Simulation summary

HSE06 ΔSCF on r²SCAN geometries predicts that an O atom (neighbours Ga at 1.85 Å (which has 4 O), Zn at 2.04 Å (5 O), In at 2.10 Å (6 O); 3.09 Å from the defect) at an O vacancy holding one H (charge -1; as H on metal; the missing O was bonded to 2 In, 1 Ga and 1 Zn; nearest metals Zn at 1.6 Å, In at 2.0 Å, In at 2.7 Å, Ga at 3.3 Å and Zn at 3.4 Å) in amorphous InGaZnO4 of low density (5.53 g/cm³) (remark: not checked against measurements; a learned potential made the glass; metals trap two of the electrons, and in HSE06 such forms are almost never as stable as charge +1; includes a lasting rearrangement of the glass; without the cell's charged background, about 0.2 eV higher per unit of positive charge) has a XPS chemical shift ΔE<sub>b</sub> of the O 1s level relative to its mean in the defect-free film of -1.07 eV.